When ScInGaAl2N5 (C2221) is calculated with AM05 (remark: doubtful: it includes the strain energy of another functional's geometry), the ΔH_mix relative to In₂GaAl₂N₅ (I4̄m2) and Sc₂GaAl₂N₅ (I4̄m2) is -9.408 meV/atom.
We ran DFT-r2SCAN on a neutral Y-on-Sr antisite in GaYSr (P4/nmm) (supercell size: 24 atoms) and found that its maximum host-atom displacement is 0.253 Å.
We ran DFT-PBEsol on O-site Br in Ge₂N₂O (Cmc2₁) (with 25% bromine) and found that its calculated maximum bandgap in the neighbourhood of the Fermi energy is 1.929 eV and its calculated energy gap between occupied and unoccupied states is 0.000 eV.
We ran rVV10 on SnW₄S₁₀ (Cm) and found that its average volume per atom is 19.9 A^3/atom.